Simulation summary

BiSbTe₃ (P2₁/m)
functional: PBE+D3(BJ)
remark: doubtful: the gap is so narrow that the bands may be crossed or inverted
calculated Eg: 0.09 eV